Calculated properties

* clean Al(111) surface, C atom (in C5H7O2; bonded to O and 2 C; one of 2 alike) of the adsorbed product of the step Cu(acac)2 → Cu(acac)* + acac*, coverage 0.91 per nm²: PBEsol ΔSCF on r2SCAN+rVV10 geometries (remark: its lab check passed, but had no case like this; the product may have lower forms) binding energy of the C 1s photoemission line (zero at the Fermi level, calibrated using one measured line) 285.75 eV
* In-Ga-Zn oxide (amorphous, 1:2:1 metal atomic ratio), O atom (bonded to 3 In and 1 Zn; 3.72 Å from the defect) at an O vacancy holding one H (charge -1; as H on metal; the missing O was bonded to 1 In and 2 Zn; nearest metals Zn at 1.7 Å, Zn at 1.9 Å, In at 2.3 Å, Ga at 3.3 Å and Ga at 3.7 Å): HSE06 on r2SCAN geometries (remark: such values missed their lab check; a learned potential made the glass; metals trap two of the electrons, and in HSE06 such forms are almost never as stable as charge +1) NQCC C_Q for ¹⁷O -2.27 MHz
* H/Si0.5Ge0.5(100)-(2×1) with two H per dimer (one on each atom), band of the C-H stretch of CH2 bonded to C and N (the higher in wavenumber of 2 such; 2 modes per cell) at the reacting site after the step Si-H* + Hf(NEtMe)4 → Si-Hf(NEtMe)3* + HNEtMe, 1.2 nm² cell: DFT-PBEsol (remark: not checked against measurements; one random arrangement of the alloy; the product may have lower forms) infrared intensity per cell for polarization perpendicular to the surface 2.1 km/mol
* Si interstitial defect near the interface between SiO2 and the underlying Si3N4, 1.8 Å into the amorphous SiO2 from interface 1, bonded to 1 N + 2 O + 1 Si at charge +2, bonded to 2 O + 2 Si at charge 0, Fermi level at the VBM of amorphous Si3N4, against Si: HISS (remark: one site in one model; not checked against measurements) formation energy of the defect with charge q = +1 0.12 eV